Q: What does DFT (r2SCAN) give for Cr23C6-type Fe23B6?
A: The calculated density is 7.44 g cm⁻³, the energy relative to the most stable decomposition products is 33 meV atom⁻¹, the E_coh per atom is 5.10 eV per atom and the Fermi-level density of states is 0.51 per eV per atom.
In the lab, it shows a density of 7.38 g/cm³ (cubic).